Task: estimate the HSE06 on r2SCAN+rVV10 geometries result for Si-for-Hf substitution at the (010)-plane 180° ferroelectric domain wall in o-phase (Pca2_1) HfO2 (tetragonal pattern retained, polar layers in registry, +1% biaxial strain perpendicular to the polar axis, charge state 0, defect at fractional (0, 0, 0) of the non-polar parent, 53 Å² of wall area per defect, wall motion with oxygen remaining inside its cation tetrahedron) (remark: not checked against measurements; the wall slides freely from some places).
Answer: highest overall climb for the wall to pass the defect (easier direction) 1.183 eV and highest overall climb for the wall to pass the defect (harder direction) 1.183 eV

Q: What does r2SCAN on r2SCAN+rVV10 geometries give for Y-for-Hf substitution at the (010)-plane 180° ferroelectric domain wall in o-phase (Pca2_1) Hf0.5Zr0.5O2 (in-register polar layers, tetragonal pattern unchanged, c-axis alternating cation layers, biaxial strain -2% normal to the polar axis, defect charge -1, non-polar parent-cell position (0, 0, 0), 1 defect/53 Å² of wall, oxygen not leaving its cation tetrahedron as the wall moves) (remark: not checked against measurements; the wall slides freely from some places; uncorrected for its images' field, which can attract the wall)?
A: The highest overall climb for the wall to pass the defect (easier direction) is 0.423 eV and the highest overall climb for the wall to pass the defect (harder direction) is 0.532 eV.